[transition-state theory on HSE06-D3(BJ)//r2SCAN+rVV10] amorphous HfO2 surface with OH groups at a density of 6.7 nm⁻², following the adsorption step Ru(PhEt)(Et-chd) + O-H* → O-Ru(PhEt)(Et-chd·H)*, reaction Ru(PhEt)(Et-chd·H)* + H2 → RuH(PhEt)(Et-chd·H)* + H* (with that H on an atom that held the fragment), cell footprint 1.19 nm², gas pressure set to 10 Pa (remark: not checked against measurements; a lower path may exist; one patch of a glass that a learned potential made; the precursor's own reaction is doubtful; with estimated vibrations): log10 of the surface reaction rate constant relative to the adsorbed state, k in s⁻¹, T = 250 °C = 1.9